Simulation summary

Calculations on an O atom (bonded to 1 In, 1 Ga and 1 Zn; 2.84 Å from the defect) at interstitial H (charge -1; as H on metal; nearest metals Zn at 1.6 Å, Zn at 1.7 Å, In at 3.2 Å, In at 3.4 Å and Zn at 3.4 Å) in reduced-density amorphous InGaZnO4 (ρ = 5.53 g cm⁻³) with r2SCAN meta-GGA (remark: such values missed their lab check; a learned potential made the glass; usually not the lowest form at this charge) yield a ¹⁷O quadrupole coupling C_Q (eQV_zz/h) of 5.01 MHz and a quadrupolar asymmetry of 0.86.